DFT results

At the r2SCAN level, (100) cleavage through a layer of substitutional Si on Cu sites in Cu [Fm-3m, no. 225] (Si areal density 3.92 nm⁻², i.e. 1 per 4 in-plane primitive cells, uncharged cell, interlayer spacing 1.79 Å at the cut) shows a rigid separation energy (at a rigid opening of 2.2 Å) of 3.037 J/m² and a rigid separation energy (rigidly separated, far apart) of 3.350 J/m².
According to r2SCAN with half a core hole, an O atom (neighbours Zn at 1.95 Å (which has 4 O), Zn at 1.96 Å (4 O), Zn at 2.01 Å (4 O), Zn at 2.11 Å (4 O); 2.0 Å from the defect) at an O vacancy (charge +2; the missing O was bonded to 1 Ga and 3 Zn; nearest metals Zn at 2.0 Å, Zn at 2.1 Å, Zn at 2.1 Å, Ga at 2.5 Å and Zn at 3.2 Å) in amorphous multicomponent oxide with In, Ga and Zn cations in a mole ratio of 1:3:6 (remark: such values missed their lab check; a learned potential made the glass) has a shift of the onset of the O K-edge absorption (relative to the same atom without the defect) of 0.24 eV and a shift of the centroid of the O K-edge absorption (relative to the same atom without the defect) of -0.22 eV.
At the r2SCAN level, a Ga atom (bonded to 4 O; 3.98 Å from the defect) at interstitial H (charge -1; as H on metal; nearest metals Ga at 1.5 Å, Zn at 2.1 Å, Ga at 2.7 Å, Zn at 2.9 Å and Ga at 3.1 Å) in a-GaZnO (Ga:Zn = 1:1) (remark: such values missed their lab check; a learned potential made the glass; usually not the lowest form at this charge) shows a quadrupole coupling C_Q of ⁷¹Ga of 10.6 MHz and a field-gradient asymmetry η of 0.69.
At the r2SCAN+rVV10 level, Re2 cluster adsorbed on clean GaAs(110) (before reaction with the surface) (remark: this method missed its lab check; may include a change of the surface itself; an atom lies within the surface; rests on an intact structure that is metastable against reacting with the surface; the flat form isn't level) shows an energy of the heaped or upright form less the flat-lying form of 0.56 eV.
According to HSE06 on r2SCAN geometries, the recoil ejection of HfF5 from the surface of rearranged form of amorphous HfO2 with F, then modified (O replaced by 2 F: 5.0 per nm²) (kick along the outward normal to the group HfF5 as a whole with ligands that it shared with its neighbours, which has 2 Hf-F and 4 F-Hf bonds to the surface and whose Hf lies 1.82 Å below the highest atom, 1.19 nm² cell at 0 K) (remark: not checked against measurements; a learned potential made the glass) has a frozen-atom removal energy (to take neutral HfF5 far away with every atom frozen) of 14.44 eV.
According to harmonic transition-state theory on r2SCAN+rVV10//rev-vdW-DF2, Ir(CH2CHCH2)3* → Ir(CH2CHCH2)2(CH2CHCH)* + H* on Ir(111) precovered with 3.7 NH/nm² (periodic surface cell of 1.61 square nanometres) (remark: the same calculation in rev-vdW-DF2 missed its lab check on clean surfaces' barriers; the layer rearranges into a lower form than its reference; counts from the reactant's rearranged layer; the top may be too high, as its layer is in a higher form than the reactant's; the search may have missed a lower arrangement of the layer; the barrier may be far too high, as the top wasn't joined to the reactant; the barrier may be too low, as DFT didn't follow the whole path; no saddle, as the path falls straight to the products; may be too fast, as any rise to the separated fragments isn't counted) has a log10 of the forward rate constant in s⁻¹ (200 °C) of 8.0, a log10 of the forward rate constant in s⁻¹ (300 °C) of 8.8 and a log10 of the forward rate constant in s⁻¹ (400 °C) of 9.4.
At the PBEsol ΔSCF on r2SCAN+rVV10 geometries level, an N atom (in a molecule with no bond to the surface; bonded to 3 C; one of 2 alike) of intact adsorbed 1,3-dimethylimidazol-2-ylidene on Si(100)-(2×1), with one OH and one H on each dimer, and every OH on the same side of the row (coverage 0.85 per nm²) (remark: not checked against measurements; the surface is metastable, as it has a lower form; at best metastable, as a reacted form is lower; less sure, as electrons probably drifted into a level that the hole pulls down) shows a core-level N 1s binding-energy shift (relative to N bonded to 3 C in gaseous IMe) of 0.20 eV.
According to HSE06, the F–W complex (F(O)–W(Hf)) in HfZrO4 [Pc, no. 7] (polar orthorhombic phase, Hf and Zr in alternate (001) planes, charge +1, spin 1, on the O site with 2 Hf and 1 Zr at a mean 2.11 Å, about C1 symmetry, nucleus: F with 1 W at 2.14 Å, 1 Hf at 2.29 Å and 1 Zr at 2.31 Å, part of the defect, 2.14 Å from the atom with the most spin) has a net spin on the atom (in its Voronoi cell) of 0.056 electrons and a net p spin on the atom (in its PAW sphere) of 0.007 electrons.
At the r2SCAN on r2SCAN+rVV10 geometries level, one HF molecule in hydrogenated silicon-rich silicon nitride (SRN, a-SiN:H, H atomic fraction 13%) represented by Si52N56H16 (site of lowest insertion energy in one supercell, nearest atom of the unperturbed glass 2.36 Å from its center, tightest contact H–N 1.64 Å) (remark: not checked against measurements; the glass is a bond-switching model; for the intact gas, which may also react with the glass) shows a solution energy (from the free gas, negative if bound) of -0.38 eV.
According to r2SCAN, a free-standing (111) nanofilm (thickness 0.71 nm) of Ag [Fm-3m, no. 225] (slab of 3 atomic layers, ordered H adlayer (6.9 atoms/nm²) on the top surface) (remark: not checked against measurements; the adsorbed layer is unstable against desorbing as molecules) has an adsorption energy per H atom (against ½ H2, negative if bound, without zero-point energy) of 0.13 eV.
At the PBEsol level, N diffusion along the coincidence interface of Ir(111) with Al-terminated α-Al2O3(0001) (matched at 3:1 surface cells, rotated by 30°, Al2O3 strained by -1.1% and -1.1%) (remark: the same calculation in r2SCAN missed its lab check; an idealized interface; the cell's two interfaces act on each other across the thin layer) shows a migration barrier of the interstitial N (along [-101]) of 1.19 eV and a migration barrier of the interstitial N (along [1-21]) of 1.19 eV.
According to PBEsol on r2SCAN geometries, an extra Ti atom in amorphous SiO2 (charge +3, Fermi level at mid-gap, mean over cells' lowest sites) (remark: not checked against measurements; a learned potential made the glass) has a solution energy (against bulk Ti) of 3.87 eV and a solution energy (against a free Ti atom) of -1.95 eV.
According to transition-state theory on r2SCAN+rVV10, the reaction Si-O + HBr → Si-Br + H-O of one molecule with one Si-O bond in normal-density amorphous SiO2 generated by bond switching (attack on Si bonded to 4 O, cleaving one typical 1.6 Å bond to O that bridges 2 Si at 155°) (remark: not checked against measurements; the glass is a bond-switching model; may be several orders of magnitude too high; the attacked bond doesn't fully break; no tunnelling or back reaction) has a log10 of the rate constant in s⁻¹ (once the molecule is beside the bond, 25 °C) of -13.0 and a log10 of the rate per bond in s⁻¹ (in equilibrium with the gas at 1 bar, 25 °C) of -28.7.
According to LDA on r2SCAN+rVV10 geometries, F in place of O at the 180° domain wall on (100) in tetragonal BaTiO3 (with a and b clamped to SrTiO3, charge +1, defect at (0.5, 0.5, 0) of the non-polar parent's cell, one defect per 65 Å² of wall, wall moving held flat) (remark: not checked against measurements; the defect partly reverses its neighbours; uncorrected for its images' field, which can attract the wall; may not be converged with the cell's length) has a barrier for the wall to step through the defect (easier direction) of 0.186 eV, a barrier for the wall to step through the defect (harder direction) of 0.187 eV, a highest overall climb for the wall to pass the defect (easier direction) of 0.412 eV and a highest overall climb for the wall to pass the defect (harder direction) of 0.412 eV.
According to B3LYP-D4/C-PCM, the first intermediate (INT1) in the aqueous reaction of H3PO4 with Si(NH2)3-NH2 (silicon nitride cluster model, Si-N scission) (4 further explicit waters, etchant at 1 mol/L, associative path; at this point: adduct) has a Si-N distance (bond to the leaving group) of 1.711 Å, a Si-O distance (new bond) of 1.864 Å and an angle between the new bond and the bond to the leaving group of 90 degrees.
At the ωB97M-V/SMD//B3LYP-D4 level, the NH3-induced splitting of the Si–N bond in a water-solvated silicon nitride cluster (Si(NHSiH3)3-NH2) (associative pathway, 3 additional explicit waters, etchant concentration 1 mol/L) (remark: this method missed its lab check; the change with temperature is unreliable; ωB97M-V's Si-N barriers are far below those from measured etch rates) shows a Gibbs energy barrier at 80 °C (largest rise from the reactants or any minimum reached first) of 86.5 kJ/mol and a log10 of the Eyring rate per bond in s⁻¹ (80 °C, 1 mol/L of etchant) of 0.1.
According to r2SCAN on HSE06 geometries, Sc on Si's site next to interstitial C in 4H-SiC [P63mc] (4H polytype, charge 0, spin 1/2, on the quasi-cubic site of Si, about Cs symmetry) has a net spin on all the C atoms of 0.71 electrons, a net spin on all the Sc atoms of 0.14 electrons and a net spin on all the Si atoms of 0.15 electrons.
According to HSE06, Ru on Al's site in alpha-Al2O3 [R-3c] (charge -2, spin 1/2, about C1 symmetry, nucleus: O with 3 Al at 1.77 to 1.90 Å and 1 Ru at 2.10 Å, 2.1 Å from the atom with the most spin) (remark: this charge is never the stable one) has a principal ¹⁷O hyperfine value (smallest in size) of -2.87 MHz, a principal ¹⁷O hyperfine value (middle in size) of -3.31 MHz, a principal ¹⁷O hyperfine value (largest in size) of -6.76 MHz and a core-polarization part of the isotropic ¹⁷O hyperfine coupling of 0.06 MHz.
At the ωB97X-D3(BJ) level, the gas-phase abstraction Co(tmeda)Cl2 + OH → Co(CH3N(CH3)CH2CHN(CH3)CH3)Cl2 + H2O (tmeda: tetramethylethylenediamine) (remark: spin-contaminated) shows an activation entropy at 298 K and 1 bar (from separated reactants, triplet path) of -135.2 J/(mol K) and a zero-point contribution to the activation enthalpy (from separated reactants, triplet path) of -8.2 kJ/mol.
According to r2SCAN, Sb at the Σ9 (114)[1-10] symmetric tilt grain boundary in bcc Mo (substituting for Mo 1.9 Å from the boundary plane, one solute atom per 0.84 nm²) (remark: this method missed its lab check) has a segregation energy from a substitutional site in bulk Mo (negative if bound) of -0.68 eV.
At the DD-PBE0 on HSE06 geometries level, the N–N complex (N(O)–N(O)) in quartz-type GeO2 (charge +1, spin 1/2, about C1 symmetry, nucleus: Ge with 3 O at 1.72 to 1.74 Å and 1 N at 1.95 Å, 1.95 Å from the atom with the most spin) shows a quadrupole coupling eQVzz/h of ⁷³Ge of -48.3 MHz and a net spin on the atom (in its Voronoi cell) of -0.001 electrons.
According to transition-state theory on HSE06-D3(BJ)//r2SCAN+rVV10, the reaction Ge-H* + AlCl3 → Ge-Cl* + AlHCl2 (ligand's swap with surface hydrogen) on Ge(100)-(2×1) with H-Ge-Ge-H surface dimers (1.28 nm² simulation cell) (remark: not checked against measurements; the products lie above the transition state) has a log10 of the rate of crossing the barrier in s⁻¹ (from the gas at 1 Torr, per free site, 200 °C) of 3.3, a log10 of the rate of crossing the barrier in s⁻¹ (from the gas at 1 Torr, per free site, 300 °C) of 3.0, a log10 of the rate of crossing the barrier in s⁻¹ (from the gas at 1 Torr, per free site, 400 °C) of 2.8, a log10 of the rate constant of crossing the barrier in s⁻¹ (from the adsorbed state, 100 °C) of 1.8, a log10 of the rate constant of crossing the barrier in s⁻¹ (from the adsorbed state, 200 °C) of 4.1 and a log10 of the rate constant of crossing the barrier in s⁻¹ (from the adsorbed state, 300 °C) of 5.6.
According to ωB97M-V//ωB97X-D3(BJ), the gas-phase dissociative ionization e⁻ + PdCpH → PdH + Cp⁺ + 2 e⁻ (remark: not checked against measurements; unsure, as CCSD(T) disagrees) has a thermochemical threshold energy at 0 K of 10.23 eV.
At the PBEsol with a finer k-mesh on r2SCAN+rVV10 geometries level, a shorted thin-film capacitor of wurtzite-structured AlN(0001) with Ti-terminated TiN(111) as top and bottom electrodes (8 cation planes thick, rock-salt TiN strained to fit the film, abrupt single-domain model, with 1/3 N removed for each outermost cation at its top interface, at the top electrode) (remark: the same calculation in r2SCAN+rVV10 missed its lab check; sensitive to spin; includes any change in the interface's bonding) shows a change in the electron barrier on polarization switching (pointing away from the electrode minus toward it) of -0.67 eV.